| crystal | space group | case | theory | remark | result |
|---|---|---|---|---|---|
| Zr₃Cu₄Ge₂ | No. 189 | at the r2SCAN equilibrium geometry | LAK | - | product ρλ of resistivity and mean free path (constant mean free path, along a) 32.4 ×10⁻¹⁶ Ω m²; product ρλ of resistivity and mean free path (constant mean free path, along c) 33.1 ×10⁻¹⁶ Ω m²; product ρλ of resistivity and mean free path (constant mean free path, from the conductivity's mean over directions) 32.6 ×10⁻¹⁶ Ω m² |
| Sc₂Os₅B₄ | No. 55 | crystal structure from r2SCAN, cell edges c, a, b in order of increasing length | HSE06 | its Fermi surface is small, so slight doping could change this greatly | product ρλ of resistivity and mean free path (constant mean free path, along a) 347 ×10⁻¹⁶ Ω m²; product ρλ of resistivity and mean free path (constant mean free path, along b) 108 ×10⁻¹⁶ Ω m²; product ρλ of resistivity and mean free path (constant mean free path, along c) 151 ×10⁻¹⁶ Ω m²; product ρλ of resistivity and mean free path (constant mean free path, from the conductivity's mean over directions) 160 ×10⁻¹⁶ Ω m² |